Calculated properties

At the r2SCAN+rVV10 level, Nb3Mo3CoAl (space group R3) shows a density of electronic states g(E) within roughly 0.4 eV on either side of the Fermi level of 0.819 states/eV per atom, a spin polarization ratio near the Fermi energy of 9.95 % and a largest single-site spin moment (m_max) of 1.696 μ_B.
According to rVV10, ReTe2 (space group Pa-3) has a density of electronic states g(E) within roughly 0.4 eV on either side of the Fermi level of 1.093 states/eV per atom.
At the AM05 level, HfLi2Au2Hg (space group Cm) shows a density of electronic states g(E) within roughly 0.4 eV on either side of the Fermi level of 0.367 states/eV per atom.
At the GGA-PBEsol level, a neutral Ir vacancy in Hf3Ir2Au3 (space group P-62m) (24-atom cell) shows a density of electronic states g(E) within roughly 0.4 eV on either side of the Fermi level of 0.574 states/eV per atom.
At the HSE06 hybrid DFT level, a neutral Al vacancy in UPd2Al3 (space group P6/mmm) (36-atom cell) (remark: not the ground state) shows a density of electronic states g(E) within roughly 0.4 eV on either side of the Fermi level of 0.357 states/eV per atom, a spin polarization ratio near the Fermi energy of 7.73 %, a total magnetization of the cell of 13.66 μ_B and a largest single-site spin moment (m_max) of 2.250 μ_B.
According to BEEF-vdW, In replacing Mg (In_Mg) (14-fold site) in Mg5PdAl (space group P4/mmm) (1/20 substitution) has a density of electronic states g(E) within roughly 0.4 eV on either side of the Fermi level of 0.343 states/eV per atom.
At the r2SCAN meta-GGA level, Zr replacing Ta (Zr_Ta) (site 1 of 2) in Hf2Ta3Nb2C7 (space group R-3m) (x_Zr = 11.1%) shows a density of electronic states g(E) within roughly 0.4 eV on either side of the Fermi level of 0.266 states/eV per atom.
According to HSE03, Al substituting for Ge in Nb4GeC2Sb (space group P-6m2) (1 in 4) has a density of electronic states g(E) within roughly 0.4 eV on either side of the Fermi level of 0.404 states/eV per atom.
According to r2SCAN meta-GGA, a neutral Ni-on-Y antisite (Ni_Y) (site 1 of 2) in YNiP (space group P63/mmc) (supercell of 36 atoms) (remark: doubtful: the average over energy may be far from the value at the Fermi level itself, and can even change the other way) has a density of electronic states g(E) within roughly 0.4 eV on either side of the Fermi level of 0.479 states/eV per atom.
According to r2SCAN+SOC, Ge replacing In (Ge_In) (site 1 of 2) in In3Te4 (space group R-3m) (1/12 substitution) has a density of electronic states g(E) within roughly 0.4 eV on either side of the Fermi level of 0.226 states/eV per atom.
At the HSE06 hybrid DFT level, Cd replacing In (Cd_In) (next to 2 Hg and 4 Te) in In2HgTe2 (space group P-1) (1/12 substitution) shows a density of electronic states g(E) within roughly 0.4 eV on either side of the Fermi level of 0.297 states/eV per atom.
At the HSE06 hybrid DFT level, Cu substituting for Ni in HfNi2Si2 (space group I4/mmm) (10% Cu) shows a density of electronic states g(E) within roughly 0.4 eV on either side of the Fermi level of 0.330 states/eV per atom.